Simulation summary

transition-state theory on rev-vdW-DF2//r²SCAN+rVV10 predicts that H2O adsorbed on a full inhibitor layer of (diethylamino)trimethylsilane (bound by SiMe3(NEt2) → SiC7H18N* + ½ H2; 2.0 per nm²) on W (110), bare (1.48 nm² slab cell, gas phase at 10 Pa) (remark: r2SCAN+rVV10 missed its lab check on layers' densities and losses) has a log10(θ) at adsorption-desorption equilibrium for the intact molecule, 250 °C, reactions ignored of -9.8.
transition-state theory on optB88-vdW//r²SCAN+rVV10 predicts that trihydrido(trimethylamine)aluminium adsorbed on a full inhibitor layer of (dimethylamino)trimethylsilane (bound by SiMe3(NMe2) → SiC5H14N* + ½ H2; 1.9 per nm²), less one molecule per cell, on bare Ru(0001) (1.57 nm² cell, gas at 10 Pa) (remark: not checked against measurements; with estimated vibrations) has a log10(θ) at adsorption-desorption equilibrium for the intact molecule, 250 °C, reactions ignored of 0.0.
transition-state theory on optB88-vdW//r²SCAN+rVV10 predicts that (cyclopentadienyl)tris(dimethylamido)hafnium adsorbed on α-cristobalite SiO2(101) slab terminated by single silanols at a coverage of 4.9 nm⁻² (1.63 nm² slab cell, gas phase at 10 Pa) (remark: not checked against measurements) has a log10(θ) at adsorption-desorption equilibrium for the intact molecule, 250 °C, reactions ignored of -4.1.
transition-state theory on rev-vdW-DF2//r²SCAN+rVV10 gives MoO2Cl2 adsorbed on a full inhibitor layer of butanethiol (bound by BuSH → C4H9S* + ½ H2; 5.0 per nm²), less one molecule per cell, on molybdenum (110) surface with an ordered (2×1) oxygen adlayer in three-fold hollows at half-monolayer coverage (1.82 nm² slab cell, gas phase at 10 Pa) (remark: not checked against measurements; the reference layer relaxed to a lower form; with estimated vibrations) a log10(θ) at adsorption-desorption equilibrium for the intact molecule, 400 °C, reactions ignored of -9.2.